Pb_In in MgLaAgIn (F4̄3m) (1 in every 8 substituted) was studied in r2SCAN+SOC, where its D(E) averaged from about 0.4 eV below to about 0.4 eV above E_F equals 0.391 states/eV per atom.